First-principles data

Q: What does rev-vdW-DF2 give for In2NP (P-3m1, #164)?
A: The density ρ is 6.707 g/cm³, the mean NN distance is 2.507 Å, the lattice parameter a is 3.435 Å, the unit-cell edge length c is 6.654 Å and the mean bond length between the In site and its 3 nearest neighbours is 2.416 Å.

Q: What does PET-OMAD-S (machine-learned potential) give for cubic BaNbO3?
A: The incompressibility is 178 GPa.

Measurements on unstrained ZnSe (wurtzite, P63mc) find a = 4.01, c = 6.54 Å and a density of 5.26 g/cm³ (300 K).
Q: What does GGA-PBE give for wurtzite ZnSe (+1.6% uniaxial strain parallel to [0001])?
A: The lattice parameter a is 4.036 Å, the unit-cell edge length c is 6.758 Å, the density ρ is 5.028 g/cm³, the mean NN distance is 2.487 Å, the shortest center-to-vertex distance in the Zn coordination polyhedron is 2.487 Å and the maximum distance from Zn to its first-shell neighbors is 2.510 Å.

Task: estimate the LDA result for Hf2CN (R-3m, #166).
Answer: density of states within about 0.4 eV of the Fermi energy 0.222 states/eV per atom